Simulation summary

According to r²SCAN, an O atom (neighbours Zn at 1.87 Å (which has 4 O), In at 2.03 Å (4 O), In at 2.09 Å (4 O); 2.02 Å from the defect) at an O vacancy holding one H (charge 0; as H on metal; the missing O was bonded to 3 In and 1 Zn; nearest metals In at 1.8 Å, Zn at 2.2 Å, In at 2.5 Å, In at 2.7 Å and In at 2.8 Å) in amorphous InGaZnO4 of low density (5.53 g/cm³) (remark: a learned potential made the glass; it may ionize in a larger cell; this form is never the stable one in HSE06) has a s-orbital spin population in the atom's PAW sphere of 0.004 electrons and a p-orbital spin population in the atom's PAW sphere of 0.052 electrons.